Sn2Ge3Si3 (Cm, No. 8) | PBE | average DOS within approximately ±0.4 eV of the Fermi level 0.061 states/eV per atom
W3ZrSe8 (Pmm2, No. 25), uniaxial strain ε = -1% along [001] | GFN1-xTB (tight binding) | average DOS within approximately ±0.4 eV of the Fermi level 0.315 states/eV per atom | strain energy per atom 0.782 meV per atom | σ (uniaxial, tension positive) -1.241 GPa
Ba2TaSnO6 (P4/mmm), +1.5% biaxial strain in the (001) plane | PBEsol | average DOS within approximately ±0.4 eV of the Fermi level 0.164 states/eV per atom | mean in-plane normal stress in the tension-positive convention 4.980 GPa
ZrTi9Ge6 (Amm2, No. 38) | PBEsol | average DOS within approximately ±0.4 eV of the Fermi level 0.718 states/eV per atom
PbSi2S (Cm, No. 8) | PBE | average DOS within approximately ±0.4 eV of the Fermi level 0.278 states/eV per atom
Ru2Cu5Al5 (R3), -1% biaxial strain in the (0001) plane | AM05 | average DOS within approximately ±0.4 eV of the Fermi level 0.436 states/eV per atom
Ta3NbV2N6 (P321, No. 150), (0001) biaxial strain, ε_∥ = +1.6%, ε_⊥ = 0 | PBEsol (remark: doubtful) | average DOS within approximately ±0.4 eV of the Fermi level 0.226 states/eV per atom
HfZr3Se8 (Cmmm) | r²SCAN | average DOS within approximately ±0.4 eV of the Fermi level 0.463 states/eV per atom
Bi-V | LDA | average DOS within approximately ±0.4 eV of the Fermi level 0.633 states/eV per atom | structural energy difference relative to the R-3m form 106.3 meV per atom | Drude plasma energy ħω_p averaged over directions 10.58 eV | direction-averaged ρλ 6.392 10⁻¹⁶ Ω m²
Hg2Mn2N (Cmmm) | AM05 | average DOS within approximately ±0.4 eV of the Fermi level 0.639 states/eV per atom | maximum local spin moment 4.271 Bohr magnetons
TiMo2NbO8 (Cmmm, No. 65), at p = 4 GPa | r²SCAN | average DOS within approximately ±0.4 eV of the Fermi level 0.403 states/eV per atom
RbW2O6 (Fd-3m) | LDA (remark: doubtful: the average over energy may be far from the value at the Fermi level itself, and can even change the other way) | average DOS within approximately ±0.4 eV of the Fermi level 0.503 states/eV per atom
Co3PtNi4Si4 (Pm, No. 6) | vdW-DF (remark: doubtful) | average DOS within approximately ±0.4 eV of the Fermi level 0.619 states/eV per atom
TiMoSe4 (P-3m1) | vdW-DF-C09 | average DOS within approximately ±0.4 eV of the Fermi level 0.271 states/eV per atom
HfZrH4 (Imma, No. 74) | PBEsol (remark: doubtful: the cells may differ in a second way, such as a distortion that only some of them made, so their differences needn't come from the stated change) | average DOS within approximately ±0.4 eV of the Fermi level 0.228 states/eV per atom | energy relative to the R-3m ordering -5.671 meV per atom
In2NAs (P3m1) | PBE | average DOS within approximately ±0.4 eV of the Fermi level 0.154 states/eV per atom
Al8BC5 (R-3m), -0.8% uniaxial strain along [0001] | PBEsol (remark: doubtful) | average DOS within approximately ±0.4 eV of the Fermi level 0.178 states/eV per atom
MoTiS4 (P-3m1, No. 164) | LDA (remark: doubtful: the average over energy may be far from the value at the Fermi level itself, and can even change the other way) | average DOS within approximately ±0.4 eV of the Fermi level 0.227 states/eV per atom
SnSeTe (Pm, No. 6) | PBE+D3(BJ) | average DOS within approximately ±0.4 eV of the Fermi level 0.413 states/eV per atom
VRuN2 (P-6, No. 174) | LDA | average DOS within approximately ±0.4 eV of the Fermi level 0.759 states/eV per atom
BaCo2AsPO8 (R3, No. 146), -2% equibiaxial strain in (0001) | LDA (remark: doubtful) | average DOS within approximately ±0.4 eV of the Fermi level 0.309 states/eV per atom | near-E_F spin polarization -98.85 %
ZrNbCN (P4mm), -3% biaxial strain in the (001) plane | PBE | average DOS within approximately ±0.4 eV of the Fermi level 0.355 states/eV per atom | mean in-plane normal stress in the tension-positive convention -22.43 GPa
Co7FeNi8 (Fmmm, No. 69) | r2SCAN+rVV10 | average DOS within approximately ±0.4 eV of the Fermi level 0.790 states/eV per atom | near-E_F spin polarization -65.37 % | maximum local spin moment 3.089 Bohr magnetons
CaIn2 (P63/mmc, No. 194) | rSCAN | average DOS within approximately ±0.4 eV of the Fermi level 0.150 states/eV per atom
HfZrTi2Ge4Si4 (C2), +1.2% uniaxial strain along [100] | PBE | average DOS within approximately ±0.4 eV of the Fermi level 0.352 states/eV per atom
W3MoGe3Si5 (Cm, No. 8), uniaxial strain ε = -0.8% along [001] | PBE | average DOS within approximately ±0.4 eV of the Fermi level 0.185 states/eV per atom | strain energy per atom 1.221 meV per atom | σ (uniaxial, tension positive) -3.303 GPa
Ta3NbS10 (P4mm, No. 99), at p = 1 GPa | PW91 | average DOS within approximately ±0.4 eV of the Fermi level 0.437 states/eV per atom
Ta4CN (P312, No. 149), (11-20) biaxial strain, ε_∥ = +1.6%, ε_⊥ = 0 | PBEsol | average DOS within approximately ±0.4 eV of the Fermi level 0.336 states/eV per atom | strain energy per atom 13.77 meV per atom | mean in-plane normal stress in the tension-positive convention 10.13 GPa
L10 CoPt (P4/mmm, No. 123), ISPIN = 1 | PBE | average DOS within approximately ±0.4 eV of the Fermi level 2.204 states/eV per atom | relative energy (reference: run with ferromagnetic initial moments) 324.8 meV per Co atom
CuGe2N3 (Cmc21, No. 36), -0.8% equibiaxial strain in (001) | PBE | average DOS within approximately ±0.4 eV of the Fermi level 0.043 states/eV per atom | strain energy per atom 1.812 meV per atom | mean in-plane normal stress in the tension-positive convention -2.569 GPa
CrNbN2 (P-6m2), spins alternating (10-11) planes | PBE | average DOS within approximately ±0.4 eV of the Fermi level 0.547 states/eV per atom | maximum local spin moment 1.050 Bohr magnetons
Ga3Al3N3As2P (P31m) | PBEsol | average DOS within approximately ±0.4 eV of the Fermi level 0.120 states/eV per atom